HfNbSi2O7 (space group C2) / TM / D(E) averaged from about 0.4 eV below to about 0.4 eV above E_F 0.297 states/eV per atom